Formula  Space group  Case  Method  Remark  Result
Pd1 Sb2 U1  P4/nmm  -  LDA (VWN)  -  density of states N(E) averaged over approximately E_F ± 0.4 eV 1.851 states/eV per atom; largest on-site spin moment 1.693 μ_B
Pt1 Se3 Sn1 Te3 Zr1  Cm  -  r²SCAN+rVV10  -  density of states N(E) averaged over approximately E_F ± 0.4 eV 0.186 states/eV per atom
NiAg  Pmma  no spin  r²SCAN  -  density of states N(E) averaged over approximately E_F ± 0.4 eV 1.516 states/eV per atom
C26H12Br4GaS14  P21/m  -1.6% equibiaxial strain in (001)  r²SCAN  -  density of states N(E) averaged over approximately E_F ± 0.4 eV 0.050 states/eV per atom
Rh1 Ti3 W2  I4/mmm  I4/mmm atomic arrangement with 67% mixed pairs  r²SCAN  -  density of states N(E) averaged over approximately E_F ± 0.4 eV 0.892 states/eV per atom; energy relative to the ordered P4/mmm structure 22.42 meV/atom
Br2 Cl2 Cu1 In1 Tl1  Cmcm  -  r²SCAN  -  density of states N(E) averaged over approximately E_F ± 0.4 eV 0.419 states/eV per atom
Al1 Cu2 Fe4 Hf4 In3 Rh2  Fmm2  -  r²SCAN  -  density of states N(E) averaged over approximately E_F ± 0.4 eV 0.640 states/eV per atom; electron spin polarization in an energy window around E_F -9.89 %; largest on-site spin moment 2.164 μ_B
In4 S5 Sc2 Te3  Pm  -  vdW-DF2  -  density of states N(E) averaged over approximately E_F ± 0.4 eV 0.326 states/eV per atom
Al2 Ni9 Si1  P4/mmm  pressurized to 4.5 GPa  TM  doubtful: the cell isn't fully relaxed  density of states N(E) averaged over approximately E_F ± 0.4 eV 0.892 states/eV per atom
Hf1 Mg1 Pt1 Zn1  P-42m  -  HSE12s  -  density of states N(E) averaged over approximately E_F ± 0.4 eV 0.315 states/eV per atom
As3 P1 Rh4 Ta4  Pm  -  HISS  -  density of states N(E) averaged over approximately E_F ± 0.4 eV 0.379 states/eV per atom
Ge3 La4 Se3 Y2  C2/m  -  GGA-PBEsol  -  density of states N(E) averaged over approximately E_F ± 0.4 eV 0.403 states/eV per atom